{"formula": "amorphous Si3N4 surface with 4.3 NH2 nm⁻² and 4.3 NH nm⁻²", "case": "reaction C11H19O2* + H2O → Hthd + OH* at a full inhibitor layer of 2,2,6,6-tetramethyl-3,5-heptanedione (enol) (bound by Hthd + NH2* → C11H19O2* + NH3; 1.7 per nm²), 1.16 nm² supercell, gas pressure 10 Pa", "xc": "transition-state theory on rev-vdW-DF2//r²SCAN+rVV10", "remark": "r2SCAN+rVV10 missed its lab check on layers' densities and losses; its edge-sharing tetrahedra may be unusually reactive; one patch of a glass that a learned potential made; the slab has a lower form", "log10 of the reaction probability per collision (250 °C)": -10.1}